Simulation summary

With HISS, we obtain for a H interstitial defect adjacent to a P-on-Si substitution in quartz (silicon(IV) oxide) (space group P3221, trigonal) (spin-polarized, total moment 0 μB at charge state 0 and 1 μB at charge state -1) (remark: one charge is never the lowest (negative U); one vibration describes it poorly; from an extrapolated curve; such barriers missed their lab check, and real ones can be far lower) a Marcus capture barrier (electron capture at charge 0) of 0.48 eV and a Marcus capture barrier (hole capture at charge -1) of 1.93 eV.
With rev-vdW-DF2 with spin-orbit coupling, we obtain for a ZrS2-supported HfSSe layer (Se-Hf-S bottom to top) in AbC BcA registry (stacking listed bottom to top, anions in uppercase, layers strained to a common in-plane lattice constant) (remark: not checked against measurements) a valence band maximum relative to the vacuum above (at Γ) of -5.744 eV, a share of the valence band maximum on layer 1 from the bottom of 0.00 %, a share of the valence band maximum on layer 2 from the bottom of 100 %, a conduction band minimum relative to the vacuum above (at M) of -5.455 eV, a share of the conduction band minimum on layer 1 from the bottom of 88 % and a share of the conduction band minimum on layer 2 from the bottom of 12 %.
Calculations on the reaction CH3OH* → CH2OH* + H* on Ru(10-15) precovered with 2.4 Me-amd per nm² (1.69 nm² cell, Me-amd: N,N'-dimethylacetamidinate) with r2SCAN+rVV10//rev-vdW-DF2 (remark: the same calculation in rev-vdW-DF2 missed its lab check on clean surfaces' barriers; any barrier to entering the layer is left out) yield an energy of the transition state relative to the gas-phase reactant of -0.25 eV.
With r2SCAN+rVV10//rev-vdW-DF2, we obtain for Al(CH3)2Cl* → Al(CH3)Cl* + CH3* on the (110) face of NiAl, Al/Ni-terminated, with 3.7 Cp nm⁻² preadsorbed (surface cell area 1.64 nm²) (remark: the same calculation in rev-vdW-DF2 missed its lab check on clean surfaces' barriers; it binds differently on the clean surface; the clean surface's cell may differ in width) an energy of the transition state less that on the clean surface, both relative to the gas of 1.30 eV.
Calculations on Be/Sn co-substituted GaN in the layered hexagonal phase, kept flat, with cation-site fractions of 25% and 25%, respectively (stress-free, Ga24Be12Sn12N48 SQS supercell, one configuration) with HSE06 on r2SCAN+rVV10 geometries (remark: this method missed its lab check) yield a calculated band gap (counting any defect levels) of 1.30 eV.
With r2SCAN on HSE06 geometries, we obtain for a missing O atom adjacent to a missing O atom in theta-aluminum(III) oxide (charge +1, spin 1/2, on the O site with 3 Al at a mean 1.83 Å and the O site with 3 Al at a mean 1.79 Å, about C1 symmetry, nucleus: Al with 5 O at 1.84 to 1.96 Å, 3.48 Å from the atom with the most spin) (remark: this charge is never the stable one) a quadrupole coupling eQVzz/h of ²⁷Al of 7.98 MHz and a net spin on the atom (in its Voronoi cell) of 0.138 electrons.
Calculations on the band of the Hf-O stretch of O bonded to two Hf (mixed with the antisymmetric Hf-O stretch of O bonded to three Hf; skeletal bend at Hf bonded to Cl and four O; one mode per cell) at the reacting site after the step O-H* + (O)2HfCl2* → (O)3HfCl* + HCl (earlier: HfCl4 binds at O-H and loses Cl as HCl, then the grafted group loses Cl as HCl to another O-H; one surface proton had also moved) on (001) facet of monoclinic HfO2 hydroxylated to 7.6 bridging OH sites per nm² (cell area 1.1 nm²) with r2SCAN+rVV10 (remark: not checked against measurements; the product may have lower forms; less sure, as it couples to atoms that were held) yield an infrared intensity (per cell, field normal to the surface) of 6.3 km/mol.
Calculations on an O atom (bonded to 3 Ga; 2.93 Å from the defect) at an O vacancy holding one H (charge +1; as H on metal; the missing O was bonded to 1 In, 2 Ga and 1 Zn; nearest metals Ga at 1.8 Å, In at 2.3 Å, Ga at 2.8 Å, Zn at 2.9 Å and Zn at 3.2 Å) in amorphous In-Ga-Zn oxide (In:Ga:Zn = 1:4:1) with HSE06 on r2SCAN geometries (remark: such values missed their lab check; a learned potential made the glass; the sign means little, as η is near 1) yield a quadrupole coupling C_Q of ¹⁷O of 4.26 MHz.